At the r²SCAN level, the Ti-In-Pb compound Ti₆InPb (R3̄m) shows a maximum on-site magnetic moment of 1.40 μ_B, a magnetic polarization J of 0.35 T, an absolute value of the spin polarization at EF of 25 % and an energy change from FM to the most stable non-FM ordering of 37.8 meV per magnetic atom.